Computed values

Ta5W6Mo [Immm]; r²SCAN; interband ε2 (3 eV) 19; interband ε2 (5 eV) 21
ZnMnO3 [C2/m]; r²SCAN+U; formation energy -1.73 eV per atom
BaBeCl4 [#11]; r²SCAN+rVV10 shifted to the HSE06 gap; refractive index at long wavelengths 1.67; electronic permittivity 2.81; refractive index at 589 nm 1.69; birefringence at long wavelengths 0.028; birefringence at 589 nm 0.029; Abbe number 51
LiZnVF6 [P321]; r²SCAN+U; volume 10.7 Å³ per atom